[r²SCAN] Na3Bi2MnS6 in C2/m: unsigned on-site spin magnetic moment (Mn, w/ SOC) = 3.78 μ_B, total spin mag. moment incl. SO coupling = 4.00 μB per formula unit
[r²SCAN+U] orthorhombic iron orthotantalate in Cmmm: unsigned on-site spin magnetic moment (Fe, w/ SOC) = 4.03 μ_B